DFT results

We ran transition-state theory on HSE06-D3(BJ)//r2SCAN+rVV10 with a ωB97M-V cluster correction on the etch step (*O)3Si(NH2) + H2O(g) → (*O)2Si(NH2)(OH) + *OH (H2O breaking the Si-O back bond) on OH-terminated SiO2(101) (α-cristobalite, single silanols, 4.9 OH nm⁻²) (1.63 nm² supercell) (remark: r2SCAN+rVV10 missed its lab check on barriers) and found that its log₁₀ of the surface reaction rate constant k (s⁻¹) from the adsorbed state at 25 °C is -17.5, its log₁₀ of the surface reaction rate constant k (s⁻¹) from the adsorbed state at 250 °C is -4.7 and its log₁₀ of the surface reaction rate constant k (s⁻¹) from the adsorbed state at 600 °C is 2.1.